## orthorhombic YTe3 in Cmcm
vdW-DF3-opt2 results
average volume per atom: 29.8 Å³ per atom